DFT results

Within HSE06, the Ge–N complex (Ge(Si)–N(O)) in α-quartz SiO2 (charge 0, spin 1/2, about C1 symmetry, nucleus: O with 2 Si at 1.61 Å, 2.67 Å from the atom with the most spin) is found to have an oxygen-17 hyperfine interaction tensor eigenvalue closest to zero of 3.24 MHz, an intermediate-magnitude principal value of the ¹⁷O hyperfine tensor of 3.30 MHz, a ¹⁷O HFC principal value Aii (greatest in magnitude) of -17.0 MHz and a core contribution to the ¹⁷O Fermi contact term of 5.37 MHz.